GaAl2As3 (space group #156), +0.5% biaxial strain in the (0001) plane by revPBE+D3(BJ) -> computed lowest direct band-gap energy E_dir 1.238 eV